Calculated properties

amorphous In-Zn oxide (In:Zn = 1:2), Zn atom (bonded to 4 O; 3.16 Å from the defect) at two interstitial H from a split H2 (charge 0; as one H on metal and a hydroxyl; the metals nearest to either H are Zn at 1.6 Å, Zn at 2.4 Å, Zn at 2.4 Å, Zn at 2.5 Å and In at 2.6 Å) | DFT-r2SCAN (remark: such values missed their lab check; a learned potential made the glass) | C_Q (e²qQ/h) of ⁶⁷Zn: -17.2 MHz | η (EFG): 0.76
reaction Ru(EtCp)(dmpd)* + O* → Ru(CH3C(CH)CHC(CH2)CH3)(EtCp)* + OH* on Ru(10-15) precovered with 5.9 O per nm², 1.69 nm² cell, dmpd: 2,4-dimethylpentadienyl | optB88-vdW//rev-vdW-DF2 (remark: the same calculation in rev-vdW-DF2 missed its lab check on clean surfaces' barriers; the layer rearranges into a higher form than its reference, and a lower one may exist; the barrier may be far too high, as the path may not begin at the reactant's lowest pose; the search may have missed a lower arrangement of the layer) | activation energy relative to the separately adsorbed reactants: 2.25 eV
InGaZnO4 [P2/m], Li on Zn's site next to W on In's site, Ga and Zn ordered in rows, charge 0, spin 1, on the In site with 6 O at a mean 2.19 Å, about C1 symmetry, nucleus: Zn with 4 O at 1.96 to 2.03 Å, 3.55 Å from the atom with the most spin | r²SCAN on HSE06 geometries (remark: sensitive to the k-mesh) | zinc-67 nuclear quadrupole coupling constant (NQCC): 6.75 MHz | local spin population from Voronoi analysis: 0.003 electrons
tantalum nitride [P6̄2m, #189], diffusion of interstitial In | DFT-r2SCAN | Bader charge on In at the saddle point: 0.25 e | μ(In) at the transition state: 0 Bohr magnetons | relaxation volume ΔV_rel at the transition state: 25.4 Å^3 | d_min(In-N) at the TS: 1.99 Å | d_min(In-Ta) at the TS: 2.31 Å
ferroelectric orthorhombic hafnium oxide, La–La complex (La_Hf–La_Hf), charge -1, spin 1/2, about C1 symmetry, nucleus: Hf with 7 O at 1.99 to 2.23 Å, 2.2 Å from the atom with the most spin | DFT-HSE06 (remark: this charge is never the stable one; the defect's images may have set the spin's place; the electron may be partly the host's own) | local spin population from Voronoi analysis: -0.018 electrons | site-projected net spin of s character (PAW sphere): -0.001 electrons | Np↑ − Np↓ in the atom's PAW sphere: -0.001 electrons | integrated d spin density inside the atomic PAW sphere: -0.018 electrons
fluorinated (1̄11) surface of monoclinic ZrO₂ with 18.0 F atoms per nm², ligand transfer F* + TiCl4 → Cl* + TiFCl3, which hands Cl to a top Zr atom (originally bonded to 5 F and 3 O; already with 2 Cl in place of as many F), 1.33 nm² supercell | ωB97M-V//r²SCAN+rVV10 (remark: not checked against measurements; other bonds change too; the starting surface has a lower form; the surface is metastable, as it has a lower form) | pre-reaction adsorption energy, negative for a bound state: -1.21 eV
the gas-phase protolysis TaCl5 + HBr → TaBrCl4 + HCl | CCSD(T)//ωB97X-D3(BJ) (remark: the same calculation in ωB97M-V missed its lab check on transition metals' reaction enthalpies) | heat of reaction ΔH at 298 K: -0.6 kJ/mol
zinc-blende aluminum phosphide, Br-on-P substitution | DFT-HSE06 | r_min(Br–Al), charge state q = 0: 2.62 Å | displacement of Br from the lattice site in charge state 0: 0.03 Å
gallium nitride, Ge–N complex (Ge_Ga–Nᵢ), net magnetization 1 μB (q = +1), 0 μB (q = 0) | DFT-HSE06 (remark: such values missed their lab check) | luminescence band width at 0 K for capture of an electron by the defect with charge +1: 0.43 eV
gaseous Ni(acac), name: (acetylacetonato)nickel | G0W0@ωB97X-D3(BJ)//ωB97X-D3(BJ) (remark: not checked against measurements) | binding energy of occupied level 7, counted from the highest, with levels of like energy grouped: 8.4 eV | binding energy of occupied level 8, counted from the highest, with levels of like energy grouped: 8.6 eV | binding energy of occupied level 9, counted from the highest, with levels of like energy grouped: 8.9 eV | binding energy of occupied level 10, counted from the highest, with levels of like energy grouped: 9.0 eV | binding energy of occupied level 11, counted from the highest, with levels of like energy grouped: 10.2 eV | binding energy of occupied level 12, counted from the highest, with levels of like energy grouped: 11.1 eV
amorphous InGaZnO_x (In/Ga/Zn molar ratio 1/4/1), O atom (bonded to 1 In, 1 Ga and 1 Zn at 1.79 to 2.09 Å), quenched structure 5, no defects | DFT-r2SCAN (remark: such values missed their lab check; a learned potential made the glass) | ¹⁷O C_Q: 3.75 MHz | η (EFG): 0.80
reaction Mo(CH₂CHCHCH₂)₃* + O* → Mo(CH₂CHCHCH₂)₂(CH₂CHCCH₂)* + OH* on the Mo(110) surface | rev-vdW-DF2 (remark: the barrier may be far too high, as the path may not begin at the reactant's lowest pose) | C-H separation at the saddle point for the dissociating bond: 1.53 Å | length of the forming H-O bond in the transition state: 1.17 Å | ν_imag of the transition state (magnitude, slab frozen): 1090 cm^-1 | net charge on the adsorbate at the saddle point (Bader partitioning): -3.66 e | zero-point vibrational energy correction to the forward reaction barrier: -0.12 eV
Be atom inserted into amorphous Ru₇₀Ta₃₀, geometry-optimized from the largest cavities, site average | RPBE on r²SCAN geometries (remark: the same calculation in r2SCAN missed its lab check; a learned potential made the glass; some hops end in hardly any well; single hops understate the barrier to diffusion) | single-hop diffusion barrier, easiest hop: 1.17 eV
a-SiO₂ terminated by OH at an areal density of 4.1 nm⁻², band of the C-C stretch of CH3 bonded to C (mixed with the N-C stretch of CH2 bonded to C and N; the lower in wavenumber of 2 such; 2 modes per cell) at the reacting site after the step O-H* + O-Hf(NEtMe)3* → (O)2Hf(NEtMe)2* + HNEtMe (earlier: Hf(NEtMe)4 binds at O-H and loses NEtMe as HNEtMe), 1.5 nm² surface cell | r²SCAN+rVV10 (remark: such values missed their lab check in r2SCAN+rVV10; one small patch, and a learned potential made the glass; the product may have lower forms) | harmonic vibrational frequency of the band's lowest mode: 899 cm^-1 | max. harmonic freq. in the band: 905 cm^-1 | harmonic vibrational wavenumber for light polarised along the surface normal: 904 cm^-1 | band position (harmonic, electric vector parallel to the surface): 899 cm^-1
the gas-phase ligand exchange AlF3 + SnCl4 → AlClF2 + SnCl3F | ωB97M-V//ωB97X-D3(BJ) (remark: not checked against measurements) | heat of reaction ΔH at 298 K: 52.9 kJ/mol | free enthalpy of reaction ΔrG at 100 °C and 1 bar: 44.1 kJ/mol | free enthalpy of reaction ΔrG at 200 °C and 1 bar: 41.5 kJ/mol | free enthalpy of reaction ΔrG at 300 °C and 1 bar: 39.0 kJ/mol | free enthalpy of reaction ΔrG at 400 °C and 1 bar: 36.3 kJ/mol
decomposition of adsorbed Rh(acac)3 to adsorbed Rh(acac)2 and adsorbed acetylacetonate on the rhodium (211) surface precovered with 11.2 boron atoms per square nanometer, 1.78 nm² cell, acac: acetylacetonate | RPBE//rev-vdW-DF2 (remark: DFT didn't follow the whole path; the clean surface's value is doubtful) | coverage-induced shift of the transition-state energy from its clean-surface value, both relative to the gas phase: 0.52 eV
monoclinic (P21/c) HfO2 with Er on 6.25% of the cation sites and compensating vacancies on 1.56% of the O sites, clamped to the polar phase's (001) plane at +2% biaxial strain, in its own lowest orientation, one quasi-random Hf30Er2O63 cell | DFT-r2SCAN (remark: not checked against measurements) | ΔE relative to the polar Pca2_1 film: -85.6 meV per formula unit
aluminum nitride, B–Y complex (B_Al–Y_Al), charge +1, spin 1/2, about Cs symmetry, nucleus: Al with 4 N at 1.87 to 1.94 Å, 1.94 Å from the atom with the most spin | DFT-HSE06 (remark: the isotropic part lacks core polarization) | ²⁷Al isotropic hyperfine coupling constant: -22.9 MHz | b(²⁷Al) = (A∥ − A_iso)/2: 0.90 MHz
amorphous In-Ga mixed oxide with a molar In-to-Ga ratio of 1:5, O atom (neighbours Ga at 1.86 Å (which has 4 O), Ga at 1.87 Å (5 O), Ga at 2.09 Å (5 O)), quenched sample no. 3, free of defects, convolved with a 1 eV broadening function, energies calibrated on the observed peak of ZnO | r²SCAN with a full core hole (remark: such values missed their lab check; a learned potential made the glass) | X-ray absorption onset E_onset at the O K edge (0.25 Mb criterion): 532.65 eV | O K-edge absorption centroid position in the 528–548 eV window: 538.78 eV | O K-edge XAS peak position (1st of 2 peaks): 534.4 eV | O K-edge absorption peak energy (2nd of 2 peaks): 539.7 eV
interfacial Cu replacing Sc in the CSL-matched Al₃Sc(111)/AlN(0001̄) interface with N-terminated wurtzite AlN, area per solute 1.16 nm², supercell with 4:13 surface cells, rotation angle 13.9°, in-plane strains in AlN of 3.2% and 3.2% | DFT-r2SCAN (remark: not checked against measurements; an idealized interface, with no sites tried inside the AlN; the conductor would break within itself first; the fracture surfaces are metastable; includes a transfer of charge that parted faces wouldn't have) | surface segregation energy from a substitutional site in bulk Al₃Sc to the AlN fracture surface (negative if favorable): -1.22 eV
C vacancy (V_C) near the Al₂O₃/4H-SiC(0001) interface, 1.4 Å into the 4H-SiC from interface 1, the Si face, (0001), of 4H-SiC against Al2O3, at a site bonded to 4 Si, Fermi level at the VBM of 4H-SiC, against graphite | DFT-r2SCAN (remark: one site in one model; not checked against measurements) | E_f (q = 0): 4.53 eV | E_f (q = -1): 7.15 eV | E_f (q = -2): 9.49 eV
rutile SnO2 [P42/mnm], C on O's site, net spin 1 μB at charge +5 and 0 μB at charge +4, in a metastable form at charge +4 | DFT-HSE06 (remark: it has rearranged away from the named sites; one charge is never the lowest (negative U); the same atoms are lower as another defect; an unsure charge correction; such energies were too low in their lab check) | vertical optical ionization energy, electron to the conduction band, initial charge state +4: 2.55 eV | vertical emission energy for radiative capture of a hole by the defect in charge state +4: 0.31 eV
4H-silicon carbide, complex formed by antisite C on the Si sublattice and a vanadium-on-Si substitution, 4H polytype, charge -1, C1 symmetry, local vibrational mode: the 3rd highest of 5 found about its light atoms, mostly of atoms other than the defect's C, in a phonon gap | DFT-r2SCAN (remark: its lab check passed, but had no case like this; the defect has a further local mode, which wasn't calculated) | ω_harm: 689 cm^-1 | ω_harm (96-site cell, 1 k-point): 688 cm^-1 | harmonic LVM frequency (defect carbon as ¹³C instead of ¹²C): 687 cm^-1
β-Si₃N₄(0001) surface terminated with 6.0 NH₂ and 6.0 NH per nm², band of the antisymmetric N-H stretch of hydrogen-bonded NH2 bonded to Si (one mode per cell) at the reacting site after the step N-H* + Ru(EtCp)(dmpd) → N-Ru(EtCp)* + Hdmpd (dmpd = 2,4-dimethylpentadienyl), 1.5 nm² surface cell | DFT-PBEsol (remark: not checked against measurements; the product may have lower forms) | integrated IR absorption intensity per cell, polarised along the surface normal: 30 km/mol
inward hopping of H atoms at the TiSi(210) surface with Si/Ti termination, axes b < c < a, 1.0 H atoms/nm², from its most stable site up to 2.15 Å deep to that 2.15 to 4.3 Å deep | RPBE on rescaled rev-vdW-DF2 geometries (remark: not checked against measurements) | overall activation energy (no ZPE): 0.85 eV
amorphous In-Ga-Zn oxide (In:Ga:Zn = 1:1:2), Zn atom (neighbours O at 1.87, 1.91 and 1.96 Å; nearest metal Ga at 3.02 Å; 2.51 Å from the defect) at an O vacancy with one H 2.2 Å away (charge 0; as H on metal; the missing O was bonded to 2 Ga and 1 Zn; the metals nearest to the vacant site are Ga at 1.9 Å, Zn at 2.5 Å, Ga at 2.7 Å, Zn at 3.1 Å and Zn at 3.2 Å) | HSE06 on r²SCAN geometries (remark: a learned potential made the glass; this form is never the stable one in HSE06) | spin-up minus spin-down s-electron count in the atomic PAW sphere: 0.005 electrons | np↑ − np↓ within the atomic PAW sphere: 0.010 electrons | on-site d spin population (PAW sphere): 0.006 electrons
C [Fd-3m], interstitial Zn | r²SCAN with HSE06 band edges (remark: a lower state may be missing; not converged with the cell's size; such peaks were too low in GaN) | emission maximum assuming radiative hole capture by a center of charge -1: 2.51 eV
alpha-alumina, Se-on-O substitution, charge state +4, Se relaxed off-center, resembling an interstitial–vacancy pair | DFT-PBEsol | distance r(Se–O) to the nearest O (counting atoms neighbouring Se or its initial position): 1.77 Å | Se–O stretching force constant for the nearest O among the neighbors of Se and of its initial site: 20.1 eV/Å² | 2nd shortest Se–O distance, counting neighbors of Se and of its unrelaxed position: 1.78 Å | Se–O stretching force constant for the 2nd nearest O atom among the neighbors of Se and of its initial site: 18.8 eV/Å² | distance r(Se–Al) to the nearest Al (counting atoms neighbouring Se or its initial position): 2.47 Å | Se–Al stretching force constant for the nearest Al among the neighbors of Se and of its initial site: 5.5 eV/Å²
diffusion of the pair of substitutional Al and a vacancy on Ti sites along the Σ11 (113)[1-10] symmetric tilt grain boundary in rock-salt TiN | DFT-r2SCAN (remark: not checked against measurements; not relaxed in its magnetic state) | migration energy along [11̄0]: 2.46 eV | excess migration barrier over bulk for the easiest direction: -1.35 eV | migration barrier in the easiest direction minus the bulk's, plus the segregation energy: -2.21 eV
amorphous Ga-Zn mixed oxide with a molar Ga-to-Zn ratio of 2:1, 24 Zn atoms, quenched structure 8, no defects | HSE06 on r²SCAN geometries (remark: such values missed their lab check; a learned potential made the glass) | mean absolute ⁶⁷Zn quadrupolar coupling constant C_Q over all sites: 25.5 MHz | average magnitude of C_Q(⁶⁷Zn) for the 3 Zn atoms bonded to 3 O: 52.4 MHz | average magnitude of C_Q(⁶⁷Zn) for the 20 Zn atoms bonded to 4 O: 21.2 MHz
wurtzite ZnO [P63mc], Na on Zn's site next to S on O's site, charge +1, atom: Na with 5 O at 2.16 to 2.72 Å, 3 Zn at 2.61 to 2.79 Å and 1 S at 2.68 Å, part of the defect | DFT-r2SCAN | ground-state partial charge on sodium from Bader analysis: 0.84 e
amorphous InGaZnO_x (In/Ga/Zn molar ratio 4/1/1), In atom (neighbours O at 2.11, 2.14, 2.15, 2.27 and 2.35 Å; H at 1.93 Å; nearest metal In at 3.19 Å; 1.93 Å from the defect) at an O vacancy holding one H (charge +1; as H on metal; the missing O was bonded to 4 In; nearest metals In at 2.1 Å, In at 2.2 Å, In at 2.3 Å, In at 2.8 Å and In at 3.8 Å) | HSE06 ΔSCF on r²SCAN geometries (remark: not checked against measurements; a learned potential made the glass; without the cell's charged background, about 0.2 eV higher per unit of positive charge) | In 3d core-level shift (CLS) from the mean In binding energy in the pristine film: 0.20 eV